DFT results

| Compound | Case | Method | Remark | E$_{seg}$ at the most favorable segregation site, relative to a substitutional site in bulk Cu (negative if bound) [eV] |
|---|---|---|---|---|
| fcc Cu Σ17(410)[001] STGB with a solute Mg atom | solute concentration at the boundary of 1 atom/0.79 nm² | RPBE | the same calculation in r2SCAN missed its lab check | -0.85 |